Formula, System, Method, Remark, Lower limit of log10 of the uptake rate on W(110) over that on HfO2 (150 °C), Lower limit of log10 of the uptake rate on W(110) over that on HfO2 (250 °C), Upper limit of log10 of the uptake rate on W(110) over that on HfO2 (150 °C), Upper limit of log10 of the uptake rate on W(110) over that on HfO2 (250 °C)
clean tungsten (110) versus OH-terminated amorphous HfO2 (6.7 OH/nm²), "initial uptake of tetrakis(dimethylamido)hafnium after the inhibitor chlorotrimethylsilane (100 Pa; a full layer wherever it stays), partial pressure of the precursor: 10 Pa", transition-state theory on optB88-vdW//r2SCAN+rVV10 (no better than guessing on published processes), "r2SCAN+rVV10 missed its lab check on sticking probabilities; first steps on ideal surfaces, not a film's selectivity; one patch of a glass that a learned potential made; the limits are for a further step that takes 1 s or no time; this approach missed its lab check on selectivity; uptake on HfO2 is rough; uptake on W(110) may be too high", -6.0, -4.7, 6.4, 4.9